Calculated properties

compound & system & method & shortest Mo–Mo bond length [Å] & upper end of the Mo–Mo bond-length range [Å] & length of the Mo-Ta bond to the adsorbed species [Å] \\
\hline
bare Mo(110) & surface Mo atom (bonded to 10 Mo, and to Ta of the adsorbate; level with the adsorbate-free surface's top heavy atom) beside intact adsorbed Ta(NtBu)(NEt2)3, coverage 0.65 per nm² & r2SCAN+rVV10 & 2.63 & 3.23 & 2.72 \\